DFT results

| Formula | Space group | System | Method | Remark | Result |
|---|---|---|---|---|---|
| BiSbTe3 | P2/m | Ti on Sb's site, an ordered alloy, in the growth that favours it most, with chemical potentials relative to the elements of -2.07 eV for Ti and 0 eV for Sb | r²SCAN+rVV10 with HSE06 band edges | an unsure finite-size correction; not checked against measurements | defect formation energy at the valence band maximum (q = +1) 0.33 eV; defect formation energy at the valence band maximum (q = 0) 0.69 eV; defect formation energy at the valence band maximum (q = -1) 1.36 eV; formation energy with the Fermi level at midgap 0.63 eV |
| rhombohedral LaAlO3 | R-3c | interstitial W, in the growth that favours it most, with chemical potentials relative to the elements of 0 eV for W | r²SCAN with HSE06 band edges | a lower state may be missing; not checked against measurements | defect formation energy at the valence band maximum (q = +3) 1.16 eV; defect formation energy at the valence band maximum (q = +2) 3.78 eV; defect formation energy at the valence band maximum (q = +1) 7.36 eV; defect formation energy at the valence band maximum (q = 0) 11.41 eV; defect formation energy at the valence band maximum (q = -1) 15.98 eV; defect formation energy at the valence band maximum (q = -2) 21.44 eV |
| rhombohedral BaTiO3 | R3m | Li on Ba's site, in the growth that favours it most, with chemical potentials relative to the elements of -3 eV for Li and -5.79 eV for Ba | r²SCAN with HSE06 band edges | not checked against measurements | defect formation energy at the valence band maximum (q = +3) 0.52 eV; defect formation energy at the valence band maximum (q = +2) 0.99 eV; defect formation energy at the valence band maximum (q = +1) 1.77 eV; defect formation energy at the valence band maximum (q = -1) 3.22 eV; formation energy with the Fermi level at midgap 1.24 eV |
| InN (indium nitride) | - | substitutional Rh on the In site, for atomic reservoirs at Δμ(Rh) = -1.58 eV and Δμ(In) = 0 eV, zero being the pure element | r²SCAN with HSE06 band edges | an unsure finite-size correction; not checked against measurements | defect formation energy at the valence band maximum (q = +2) 2.55 eV; formation energy with the Fermi level at midgap 3.23 eV |
| 2H-MoSe2 | - | substitutional Bi on the Mo site, best-case growth conditions for incorporation, μ_Bi = -1.09 eV and μ_Mo = -2.27 eV with the elemental standard states as zero | r²SCAN+rVV10 with HSE06 band edges | not converged with the cell's size; not checked against measurements | defect formation energy at the valence band maximum (q = -1) 4.46 eV; formation energy with the Fermi level at midgap 3.77 eV |
| rhombohedral YOF | - | substitutional Pt on the Y site, best-case growth conditions for incorporation, μ_Pt = 0 eV and μ_Y = -8.07 eV with the elemental standard states as zero | r²SCAN with HSE06 band edges | not checked against measurements | defect formation energy at the valence band maximum (q = +3) -0.55 eV; defect formation energy at the valence band maximum (q = +2) 0.02 eV; defect formation energy at the valence band maximum (q = +1) 1.42 eV; defect formation energy at the valence band maximum (q = 0) 3.11 eV; defect formation energy at the valence band maximum (q = -1) 5.18 eV; defect formation energy at the valence band maximum (q = -2) 9.80 eV |
| rhombohedral Bi2Te3 | R-3m | substitutional Ir on the Bi site, best-case growth conditions for incorporation, μ_Ir = -0.38 eV and μ_Bi = -0.19 eV with the elemental standard states as zero | r²SCAN+rVV10 with HSE06 band edges | not checked against measurements | defect formation energy at the valence band maximum (q = 0) 1.12 eV; defect formation energy at the valence band maximum (q = -2) 3.57 eV; formation energy with the Fermi level at midgap 1.12 eV |
| monoclinic As2Se3 | - | substitutional W on the As site, Wyckoff site 4e with 3 Se neighbors at an average distance of 2.43 Å, under the growth conditions most favorable to the defect, Δμ_W = -1.38 eV and Δμ_As = 0 eV relative to the elemental phases | r²SCAN+rVV10 with HSE06 band edges | a lower state may be missing; not checked against measurements | defect formation energy at the valence band maximum (q = +3) 1.81 eV; defect formation energy at the valence band maximum (q = +2) 1.90 eV; defect formation energy at the valence band maximum (q = +1) 2.55 eV; defect formation energy at the valence band maximum (q = 0) 3.15 eV; defect formation energy at the valence band maximum (q = -1) 4.53 eV; defect formation energy at the valence band maximum (q = -2) 6.61 eV |
| tetragonal PbTiO3 | - | substitutional Mn on the Ti site, best-case growth conditions for incorporation, μ_Mn = -2.02 eV and μ_Ti = -5.74 eV with the elemental standard states as zero | r²SCAN with HSE06 band edges | the defect may not keep this charge in a larger cell; not checked against measurements | defect formation energy at the valence band maximum (q = +3) 1.41 eV; defect formation energy at the valence band maximum (q = +2) 1.00 eV |
| Ga7AlAs8 | F-43m | interstitial Pt, an ordered alloy, in the growth that favours it most, with chemical potentials relative to the elements of -1.24 eV for Pt | r²SCAN with HSE06 band edges | a lower state may be missing; not checked against measurements | defect formation energy at the valence band maximum (q = +1) 2.78 eV; defect formation energy at the valence band maximum (q = 0) 2.93 eV; formation energy with the Fermi level at midgap 2.93 eV |
| tetragonal ordered AlSb0.5As0.5 | P-4m2 | Cr interstitial, chemically ordered alloy, growth conditions giving the lowest formation energy, Δμ(Cr) = -0.13 eV with respect to elemental Cr | r²SCAN+rVV10 with HSE06 band edges | a lower state may be missing; not checked against measurements | defect formation energy at the valence band maximum (q = +2) 0.53 eV; defect formation energy at the valence band maximum (q = +1) 0.88 eV; formation energy with the Fermi level at midgap 1.54 eV |
| Zn4SeS3 | P-43m | Ba on Zn's site, an ordered alloy, in the growth that favours it most, with chemical potentials relative to the elements of -4.69 eV for Ba and -1.62 eV for Zn | r²SCAN with HSE06 band edges + a polaron self-interaction correction | not converged with the cell's size; not checked against measurements | defect formation energy at the valence band maximum (q = +1) 2.28 eV |
| alpha-TeO2 | - | substitutional Li on the Te site, best-case growth conditions for incorporation, μ_Li = -3.21 eV and μ_Te = -0.97 eV with the elemental standard states as zero | r²SCAN with HSE06 band edges | not checked against measurements | defect formation energy at the valence band maximum (q = -1) 4.91 eV; defect formation energy at the valence band maximum (q = -2) 6.63 eV; defect formation energy at the valence band maximum (q = -3) 7.86 eV; formation energy with the Fermi level at midgap 1.61 eV |
| MgAl2O4 spinel | Fd-3m | substitutional Au on the Mg site, best-case growth conditions for incorporation, μ_Au = 0 eV and μ_Mg = -5.14 eV with the elemental standard states as zero | r²SCAN with HSE06 band edges | an unsure finite-size correction; not checked against measurements | defect formation energy at the valence band maximum (q = +3) 0.40 eV |
| cubic ordered In0.25Al0.75As | P-43m | Pd interstitial, chemically ordered alloy, growth conditions giving the lowest formation energy, Δμ(Pd) = -0.75 eV with respect to elemental Pd | r²SCAN with HSE06 band edges | a lower state may be missing; the defect may not keep this charge in a larger cell; not checked against measurements | defect formation energy at the valence band maximum (q = -1) 4.02 eV |
| CdTe (cadmium telluride) | - | substitutional Y on the Cd site, best-case growth conditions for incorporation, μ_Y = -2.67 eV and μ_Cd = 0 eV with the elemental standard states as zero | r²SCAN+rVV10 with HSE06 band edges + a hydrogenic model with r²SCAN's band mass | not checked against measurements | defect formation energy at the valence band maximum (q = 0) 1.55 eV |
| GaP (gallium phosphide) | - | substitutional Br on the P site, best-case growth conditions for incorporation, μ_Br = -1.31 eV and μ_P = -1.05 eV with the elemental standard states as zero | r²SCAN with HSE06 band edges | not checked against measurements | defect formation energy at the valence band maximum (q = +2) -0.17 eV; defect formation energy at the valence band maximum (q = +1) 1.38 eV; defect formation energy at the valence band maximum (q = 0) 3.28 eV; defect formation energy at the valence band maximum (q = -1) 5.58 eV; defect formation energy at the valence band maximum (q = -2) 7.85 eV; defect formation energy at the valence band maximum (q = -3) 10.89 eV |
| rhombohedral Sb2Te3 | R-3m | substitutional Sc on the Sb site, best-case growth conditions for incorporation, μ_Sc = -3.28 eV and μ_Sb = 0 eV with the elemental standard states as zero | r²SCAN+rVV10 with HSE06 band edges | an unsure finite-size correction; not checked against measurements | defect formation energy at the valence band maximum (q = 0) 0.12 eV; formation energy with the Fermi level at midgap 0.12 eV |
| rhombohedral Bi2Se3 | R-3m | substitutional Er on the Bi site, for atomic reservoirs at Δμ(Er) = 0 eV and Δμ(Bi) = 0 eV, zero being the pure element | r²SCAN+rVV10 with HSE06 band edges | the guest's 4f shell is frozen; not checked against measurements | defect formation energy at the valence band maximum (q = +2) -3.32 eV; defect formation energy at the valence band maximum (q = 0) -4.09 eV; formation energy with the Fermi level at midgap -4.09 eV |
| monoclinic Al7BN8 | Cm | substitutional C on the B site, ordered compound, μ_i set to the pure elements | hybrid DFT (HSE06) | not checked against measurements | defect formation energy at the valence band maximum (q = -2) 12.81 eV |
| rutile MgF2 | P42/mnm | W interstitial, dopant-favourable growth limit, μ_W − μ_W(elemental) = 0 eV | r²SCAN with HSE06 band edges | a lower state may be missing; not checked against measurements | defect formation energy at the valence band maximum (q = +1) 4.62 eV; defect formation energy at the valence band maximum (q = 0) 12.04 eV; defect formation energy at the valence band maximum (q = -1) 20.40 eV; defect formation energy at the valence band maximum (q = -2) 29.63 eV |
| cubic SrTiO3 | - | substitutional Co on the Sr site, best-case growth conditions for incorporation, μ_Co = 0 eV and μ_Sr = -4.79 eV with the elemental standard states as zero | r²SCAN with HSE06 band edges | not converged with the cell's size; not checked against measurements | defect formation energy at the valence band maximum (q = +3) -1.27 eV |
| o-HfO2 | Pca21 | Fe interstitial, dopant-favourable growth limit, μ_Fe − μ_Fe(elemental) = 0 eV | r²SCAN with HSE06 band edges | a lower state may be missing; an unsure finite-size correction; not checked against measurements | defect formation energy at the valence band maximum (q = +5) -6.36 eV |
| cubic Dy2O3 (dysprosium oxide) | Ia-3 | substitutional P on the O site, for atomic reservoirs at Δμ(P) = 0 eV and Δμ(O) = 0 eV, zero being the pure element | r²SCAN with HSE06 band edges | the guest's 4f shell is frozen; not checked against measurements | defect formation energy at the valence band maximum (q = +3) -0.93 eV; defect formation energy at the valence band maximum (q = +2) 1.84 eV |
| monoclinic ordered In0.125Al0.875N | Cm | substitutional Ba on the In site, chemically ordered alloy, μ − μ_element = -2.6 eV for Ba and 0 eV for In | r²SCAN with HSE06 band edges | not converged with the cell's size; an unsure finite-size correction; not checked against measurements | defect formation energy at the valence band maximum (q = +3) 5.70 eV |
| galena (PbS) | Fm-3m | substitutional Ge on the S site, best-case growth conditions for incorporation, μ_Ge = 0 eV and μ_S = -1.34 eV with the elemental standard states as zero | r²SCAN+rVV10 with HSE06 band edges | not checked against measurements | defect formation energy at the valence band maximum (q = +2) 2.39 eV |
| tetragonal ordered Mg0.5Zn0.5Se | P-4m2 | substitutional P on the Mg site, ordered compound, μ_i set to the pure elements | hybrid DFT (HSE06) | not checked against measurements | defect formation energy at the valence band maximum (q = -1) 7.39 eV |
| Aurivillius-phase SrBi2Ta2O9 | Cmc21 | substitutional Cu on the Bi site, best-case growth conditions for incorporation, μ_Cu = -0.47 eV and μ_Bi = -1.73 eV with the elemental standard states as zero | r²SCAN with HSE06 band edges | not checked against measurements | defect formation energy at the valence band maximum (q = +3) -1.17 eV; defect formation energy at the valence band maximum (q = +2) -0.21 eV; defect formation energy at the valence band maximum (q = +1) 1.38 eV; defect formation energy at the valence band maximum (q = 0) 1.49 eV; defect formation energy at the valence band maximum (q = -1) 3.10 eV; defect formation energy at the valence band maximum (q = -2) 6.36 eV |
| orthorhombic ordered Mg0.5Zn0.5O | Pmc21 | substitutional K on the Zn site, ordered alloy, at the chemical-potential limit that minimizes the defect formation energy, μ_K = -1.68 eV and μ_Zn = -2.18 eV referenced to the elements | r²SCAN with HSE06 band edges + a polaron self-interaction correction | the host itself is unstable; the chemical potentials are unsure; not converged with the cell's size; not checked against measurements | defect formation energy at the valence band maximum (q = 0) 2.78 eV |
| stibnite Sb2S3 | - | substitutional C on the Sb site, Wyckoff position 4c, coordinated by 5 S at an average distance of 2.70 Å, most favourable growth conditions, Δμ_C = 0 eV and Δμ_Sb = -0.8 eV relative to the elemental phases | r²SCAN+rVV10 with HSE06 band edges | not checked against measurements | defect formation energy at the valence band maximum (q = +1) 1.20 eV; defect formation energy at the valence band maximum (q = 0) 2.50 eV; defect formation energy at the valence band maximum (q = -1) 4.05 eV; formation energy with the Fermi level at midgap 2.12 eV |
| monoclinic ZrO2 | P21/c | Ba on Zr's site, in the growth that favours it most, with chemical potentials relative to the elements of -5.63 eV for Ba and -9.04 eV for Zr | r²SCAN with HSE06 band edges | not converged with the cell's size; not checked against measurements | defect formation energy at the valence band maximum (q = +2) 3.74 eV |
| triclinic ordered GeSe0.75S0.25 | P-1 | substitutional Sb on the Se site, chemically ordered alloy, 2i position with 3 germanium neighbours averaging 2.57 Å away, growth most favourable to incorporation there, antimony and selenium chemical potentials of 0 and -0.48 eV with respect to their elemental values | r²SCAN+rVV10 with HSE06 band edges | not checked against measurements | defect formation energy at the valence band maximum (q = 0) 1.36 eV; defect formation energy at the valence band maximum (q = -1) 1.57 eV; formation energy with the Fermi level at midgap 0.85 eV |